Computed values

Task: estimate the DFT-LDA result for an atomically thin sheet of monoclinic aluminum chloride (AlCl3) (space group C2/m) (3 ML).
Answer: electron affinity (EA) 2.7 eV

Q: What does PBEsol+D3(BJ) give for an atomically thin sheet of alpha-tin monoxide (number of layers: 1)?
A: The electron affinity (EA) is 2.5 eV.
Measurements on SnO (P4/nmm) find an electron affinity of 3.8 eV (printed film about 4 nm thick, UPS).

Task: estimate the optB88-vdW result for the (100) surface plane of orthorhombic hafnium germanate (HfGeO4) (space group Cmmm) (9.8 Å slab).
Answer: electron affinity (EA) 7.2 eV

Task: estimate the GGA-PBE result for the (10-10) surface plane of trigonal PbSn2SSe2 (space group P-3m1) (3.6 Å slab).
Answer: electron affinity (EA) 4.1 eV

Task: estimate the DFT-LDA result for the (110) surface plane of zinc-blende Si0.5Ge0.5 (slab thickness 11.9 Å, H-passivated).
Answer: electron affinity (EA) 3.3 eV

Task: estimate the GGA-PBEsol result for the (010) surface plane of emplectite (CuBiS2) (9.7 Å slab).
Answer: electron affinity (EA) 4.3 eV

Task: estimate the HSEsol result for a sheet of MoO2Br2.
Answer: electron affinity (EA) 5.5 eV

Q: What does PBE+D3(BJ) give for an atomically thin sheet of rhombohedral B4N3P (space group R-3m) (2 ML)?
A: The electron affinity (EA) is 3.2 eV.